Computed values

| Formula | Case | Theory | Remark | Isotropic hyperfine coupling to arsenic-75 [MHz] | ⁷⁵As anisotropic hyperfine constant b (A∥ = a + 2b) [MHz] |
|---|---|---|---|---|---|
| cubic gallium arsenide | vanadium incorporated on the gallium sublattice, charge -1, spin 3/2, about C3v symmetry, nucleus: As with 3 Ga at 2.42 to 2.44 Å and 1 V at 2.51 Å, 2.51 Å from the atom with the most spin, mean of 3 alike | PBEsol on HSE06 geometries | the isotropic part lacks core polarization; in a test radical the isotropic part was over 25% off the all-electron value | -41.6 | -4.09 |
| 4H-silicon carbide | arsenic–beryllium complex (AsSi–BeSi), 4H polytype, charge 0, spin 1/2, on the hexagonal site of Si and the quasi-cubic site of Si, about C1 symmetry, nucleus: As with 4 C at 1.89 to 1.94 Å, part of the defect, 4.51 Å from the atom with the most spin | PBEsol on HSE06 geometries | the isotropic part lacks core polarization; in a test radical the isotropic part was over 25% off the all-electron value | 0.40 | 1.22 |
| wurtzite gallium nitride | arsenic–iron complex (AsN–FeGa), charge 0, spin 5/2, about C3v symmetry, nucleus: As with 3 Ga at 2.27 Å and 1 Fe at 2.30 Å, part of the defect, 2.3 Å from the atom with the most spin | DD-PBE0 on HSE06 geometries | the isotropic part lacks core polarization | 70.2 | 10.3 |
| rutile germania | arsenic–nitrogen complex (AsGe–NO), charge +1, spin 1/2, about Cs symmetry, nucleus: As with 5 O at 1.81 to 1.86 Å and 1 N at 1.88 Å, part of the defect, 1.88 Å from the atom with the most spin | DD-PBE0 on HSE06 geometries | the isotropic part lacks core polarization | -103 | -4.20 |